According to r2SCAN, the (1 1 0) surface plane of Ca3GaZn2 [P4/mmm, tetragonal] (10.2 Å film) has a ⟨d_NN⟩ of 3.030 Å, a slab thickness between the outermost nuclei of 8.044 Å and a minimum interatomic distance of 2.991 Å. At the r2SCAN level, the (1 1 0) surface plane of RhSc2Zn [Fm-3m, cubic] (11.5 Å film) shows a ⟨d_NN⟩ of 2.733 Å, a slab thickness between the outermost nuclei of 9.332 Å and a minimum interatomic distance of 2.587 Å. According to PBEsol, a (11-20) film of CaCu2Al (about 10 Å thick, with Si for the outermost Al) has a ⟨d_NN⟩ of 2.531 Å, a vertical distance between the top and bottom atoms of 8.260 Å and a substituent–host NN distance in the slab of 2.356 Å. At the r2SCAN level, the (1 0 1) surface plane of Rh4Sc4Y5 [I4/m, tetragonal] (11.8 Å film) shows a ⟨d_NN⟩ of 2.701 Å, a slab thickness between the outermost nuclei of 11.11 Å and a minimum interatomic distance of 2.485 Å. At the r2SCAN level, the (1 0 0) surface plane of AlBaMgPt2 [I-4m2, tetragonal] (8.6 Å film) shows a ⟨d_NN⟩ of 2.671 Å, a slab thickness between the outermost nuclei of 6.659 Å and a minimum interatomic distance of 2.475 Å. According to PBEsol, the (110) surface of HfTiGe4 [C2/m] (5.9 Å film) has a ⟨d_NN⟩ of 2.532 Å, a slab thickness between the outermost nuclei of 4.441 Å and a minimum interatomic distance of 2.475 Å. At the HSE06 level, the (0 1 0) surface plane of BaMnF4 (barium manganese fluoride) [Cmc21, orthorhombic] (22.6 Å film) (remark: not the ground state) shows a ⟨d_NN⟩ of 2.178 Å, a slab thickness between the outermost nuclei of 21.22 Å and a minimum interatomic distance of 2.042 Å. At the r2SCAN level, the (110) surface of Hf2RhAu3 [P4mm] (4.9 Å film) shows a ⟨d_NN⟩ of 2.688 Å, a slab thickness between the outermost nuclei of 2.751 Å and a minimum interatomic distance of 2.513 Å. At the r2SCAN level, the (1 0 0) surface plane of CaCuMg [P4/nmm, tetragonal] (16.9 Å film) shows a ⟨d_NN⟩ of 2.819 Å, a slab thickness between the outermost nuclei of 14.99 Å and a minimum interatomic distance of 2.616 Å. At the r2SCAN level, the (11-20) surface plane of BaPbF6 (barium hexafluoroplumbate) [R-3, rhombohedral] (11.1 Å film) shows a ⟨d_NN⟩ of 2.166 Å, a slab thickness between the outermost nuclei of 10.44 Å and a minimum interatomic distance of 2.064 Å. At the PBEsol level, the (1 0 1) surface plane of BFeY [P4/nmm, tetragonal] (12.7 Å film) shows a ⟨d_NN⟩ of 2.236 Å, a slab thickness between the outermost nuclei of 11.49 Å and a minimum interatomic distance of 1.917 Å. At the r²SCAN+D3(BJ) level, a 2D slab of ordered WSe0.5Te1.5 [Pm, monoclinic] (4 layers) shows a ⟨d_NN⟩ of 2.651 Å, a vertical distance between the top and bottom atoms of 25.18 Å and an average spacing between adjacent layers of 7.082 Å.